{"compound": "ordered Sc0.25Ga0.25Al0.5N", "space_group": "P4mm, No. 99", "system": "(110) face, 8.6 Å thick film", "method": "PBE", "E_surf [J m⁻²]": 0.86}
{"compound": "ScYO3", "space_group": "C2/m", "system": "(100) surface, 5.8 Å film", "method": "RPBE", "CBM depth below vacuum [eV]": 1.85}
{"compound": "InCo", "space_group": "Pm-3m, No. 221", "system": "(110) face, 8.7 Å thick film", "method": "PET-OMat-S (machine-learned potential)", "E_surf [J m⁻²]": 1.02}
{"compound": "R-phase BiFeO3", "method": "PBE", "remark": "not the ground state; doubtful", "mean density of states in a window of roughly ±0.4 eV centred on EF [states/eV per atom]": 0.581}
{"compound": "Nb5Te4", "space_group": "I4/m, No. 87", "system": "(001) face, 7.3 Å thick film", "method": "r²SCAN", "remark": "doubtful: it includes the strain energy of another functional's geometry", "E_surf [J m⁻²]": 1.02}
{"compound": "ordered ZnSe0.2Te0.8", "space_group": "Imm2, No. 44", "system": "(100) face, 6.4 Å thick film", "method": "PBE+D3", "remark": "doubtful: it includes the strain energy of another functional's geometry", "E_surf [J m⁻²]": 0.53}
{"compound": "InTe", "system": "film with its surfaces parallel to the (001) planes, thickness ≈ 9 Å, Zn substituted for the outermost In", "method": "AM05", "mean density of states in a window of roughly ±0.2 eV centred on EF [states/eV per atom]": 0.331}
{"compound": "ordered Ga0.375Al0.625P0.5Sb0.5", "space_group": "R3m, No. 160", "system": "V_Al⁰ center (site 3 of 5), 48-atom supercell, referenced to the pure elements", "method": "PBE+D3(BJ)", "remark": "doubtful: it includes the strain energy of another functional's geometry", "formation energy [eV]": 2.84}
{"compound": "zincblende HgTe", "method": "MACE-MPA-0 (machine-learned potential)", "isotropic aggregate VP [km/s]": 2.796, "transverse elastic wave velocity in the polycrystal [km/s]": 1.406, "Debye temperature from elastic constants [K]": 140.8, "measured": "longitudinal speed of sound 2.76 km/s (298 K), Debye temperature 147.5 K (calorimetric, limit T to 0 K)"}
{"compound": "ordered Sb2S1.5Te1.5", "space_group": "P-1, No. 2", "system": "V_Te⁰ center (3-fold site), simulation box of 30 atoms", "method": "HSE06", "theoretical largest Eg near the Fermi energy [eV]": 0.460, "theoretical HOMO-LUMO energy gap ΔEHL [eV]": 0.460}
{"compound": "ordered In0.5Ga0.5Se", "space_group": "P63mc, No. 186", "system": "2D sheet, 1L", "method": "HSEsol", "remark": "doubtful", "VBM depth below vacuum [eV]": 6.45}
{"compound": "ordered AlTe0.5Se0.5", "system": "As_Te center (site 3 of 3) in a sheet, As doping level: 11.1%", "method": "PBE+D3(BJ)", "VBM depth below vacuum [eV]": 5.08}
{"compound": "Mo", "space_group": "Im-3m", "system": "neutral Mo vacancy, 54-atom cell", "method": "PBEsol", "average outward displacement of the defect's nearest neighbors [Å]": -0.020, "maximum host-atom displacement [Å]": 0.029}
{"compound": "Al5GaSe6", "system": "2D sheet", "method": "LDA", "remark": "doubtful", "CBM depth below vacuum [eV]": 3.98}
{"compound": "PbSnSe2", "space_group": "R-3m, No. 166", "system": "In_Pb center, substituted fraction x = 1/7", "method": "MACE-MPA-0 (machine-learned potential)", "ΔE_sub [eV]": 0.32}
{"compound": "Hf5Sb4", "space_group": "P63/mcm", "system": "Zr substituting for Hf (14-fold site), 1 in 20", "method": "PET-OMAD-S (machine-learned potential)", "ΔE_sub [eV]": -0.40}
{"compound": "IrPtGe2", "space_group": "Pmn21", "system": "(100) surface, 7.3 Å film", "method": "SCAN", "work function [eV]": 4.89}
{"compound": "rocksalt TiC", "system": "(001) face, 4.3 Å thick film", "method": "PBE", "E_surf [J m⁻²]": 1.83, "measured": "TiC (Fm-3m): mean surface energy 1.19 J/m² (polycrystal)"}
{"compound": "ordered YGa0.5In0.5N2", "space_group": "R-3m, No. 166", "system": "(11-20) face, 8.4 Å thick film", "method": "HSEsol", "CBM depth below vacuum [eV]": 2.60}
{"compound": "Li9PN2", "space_group": "R-3m, No. 166", "method": "PBEsol", "transverse elastic wave velocity in the polycrystal [km/s]": 4.217, "Debye temperature from elastic constants [K]": 587.5}
{"compound": "TaCr2", "space_group": "Fd-3m, No. 227", "system": "Ti_Ta center, Ti doping level: 12.5%", "method": "PBE", "a [Å]": 6.919, "average of the 16 shortest interatomic distances from the doping site [Å]": 2.890, "ΔV_atom/V_atom [%]": -0.432}
{"compound": "PdTa2S3Te2Se", "system": "2D sheet", "method": "PBE", "enthalpy of formation [eV/atom]": -0.64}
{"compound": "ordered W0.5Mo0.5S2", "space_group": "P-3m1, No. 164", "system": "Nb_W center, substituted fraction x = 1/6", "method": "rVV10", "a [Å]": 3.231, "lattice parameter c [Å]": 24.76, "average of the 6 shortest interatomic distances from the doping site [Å]": 2.476, "ΔV_atom/V_atom [%]": 0.443}
{"compound": "Al2B2P3N", "space_group": "Fmm2, No. 42", "method": "r²SCAN+D3(BJ)", "hole effective mass mh* harmonically averaged over directions [mₑ]": 0.395, "formation energy referenced to the P-4m2 phases of AlBN2 and AlBP2 [meV/atom]": 157.6}
{"compound": "Ru2Rh", "space_group": "C2/m", "system": "(001) surface, 6.1 Å film", "method": "SevenNet-0 (machine-learned potential)", "E_surf [J m⁻²]": 2.33}
{"compound": "Cd4Zn2SeSTe4", "space_group": "C2", "method": "LDA", "hole effective mass mh* harmonically averaged over directions [mₑ]": 0.139, "Hill shear modulus [GPa]": 18.27, "Young's modulus (Voigt–Reuss–Hill average) [GPa]": 49.25, "highest zone-center phonon frequency of the computed cell [cm-1]": 266.0, "formation energy referenced to the Imm2 phases of Cd2ZnSTe2 and Cd2ZnSeTe2 [meV/atom]": -0.532, "Hill-averaged Poisson ratio": 0.348}
{"compound": "CdB4Sn", "space_group": "Pmmm", "system": "As substituting for Sn, 12.5% As", "method": "r²SCAN", "a [Å]": 3.100, "cell length b [Å]": 4.219, "lattice parameter c [Å]": 5.416, "average of the 12 shortest interatomic distances from the doping site [Å]": 2.736, "ΔV_atom/V_atom [%]": 1.080}
{"compound": "LiBa3N", "space_group": "P63/mmc", "system": "neutral Li vacancy, 30-atom cell", "method": "r²SCAN+rVV10", "mean density of states in a window of roughly ±0.4 eV centred on EF [states/eV per atom]": 0.756}
{"compound": "BaSnPCl", "system": "2D sheet", "method": "PBEsol", "a [Å]": 4.218, "average nearest-neighbor distance [Å]": 2.869, "geometric thickness (center to center of the outermost atoms) [Å]": 5.083, "Sn–neighbour distance averaged over the 3 closest atoms [Å]": 2.764}
{"compound": "GaAlPSb", "space_group": "I212121", "system": "Ge substituting for P, 25% Ge", "method": "PBE", "a [Å]": 5.844, "cell length b [Å]": 5.842, "lattice parameter c [Å]": 12.00, "average of the 4 shortest interatomic distances from the doping site [Å]": 2.485, "ΔV_atom/V_atom [%]": 1.672}
{"compound": "ordered Sc0.6Ga0.4N", "space_group": "C2/m, No. 12", "system": "(100) face, 10.4 Å thick film", "method": "LDA", "average nearest-neighbor distance [Å]": 2.057, "separation of the film's two opposite outermost atomic planes [Å]": 9.621, "shortest interatomic distance d_min [Å]": 1.914}
{"compound": "ZrSiO4", "space_group": "I41/amd", "system": "(110) surface, 9.4 Å film", "method": "RPBE", "CBM depth below vacuum [eV]": 3.50}